DFT results

Al₃In₂PAs₄ (P1) by r²SCAN → unit-cell parameter a 4.094 angstrom, b-axis lattice constant 5.803 angstrom, length of lattice vector c 10.85 angstrom
C14 Laves phase Mg₂Ba by r²SCAN → unit-cell parameter a 6.656 angstrom, length of lattice vector c 10.56 angstrom; vs expt.: a = 6.65, c = 10.68 Å (C14)
Ga₅P₃Se₃ (Pm), substitutional S impurity at the Se site (2-fold site), 1 out of 9 by r²SCAN → unit-cell parameter a 3.854 angstrom, b-axis lattice constant 11.53 angstrom, length of lattice vector c 5.507 angstrom, doped-site bond distance d_avg, averaged over the 2 nearest neighbours 2.226 angstrom, relative change in volume per atom -0.607 %
Al₈Pt (I4/mmm), substitutional Ni impurity at the Pt site, 1 out of 8 by r²SCAN → unit-cell parameter a 8.396 angstrom, length of lattice vector c 3.942 angstrom, doped-site bond distance d_avg, averaged over the 12 nearest neighbours 2.718 angstrom, relative change in volume per atom -0.371 %
orthorhombic GaLaO₃, substitutional Co impurity at the Ga site, 1 out of 8 by HSE06 → unit-cell parameter a 5.500 angstrom, b-axis lattice constant 7.798 angstrom, length of lattice vector c 5.505 angstrom
LaYIn6 (P4/mmm), Tl substituting for In (next to 8 In, 2 La and 2 Y), 1 in 24 by r²SCAN → unit-cell parameter a 4.699 angstrom, length of lattice vector c 9.393 angstrom, doped-site bond distance d_avg, averaged over the 12 nearest neighbours 3.340 angstrom, relative change in volume per atom 0.282 %
AlWO₄ (Cmmm), substitutional Ag impurity at the W site, 1 out of 4 by r²SCAN → unit-cell parameter a 6.352 angstrom, b-axis lattice constant 6.661 angstrom, length of lattice vector c 2.939 angstrom, doped-site bond distance d_avg, averaged over the 6 nearest neighbours 2.201 angstrom, relative change in volume per atom 4.299 %
NaSr2TlCl6 (R3) by r²SCAN → unit-cell parameter a 7.474 angstrom, length of lattice vector c 19.62 angstrom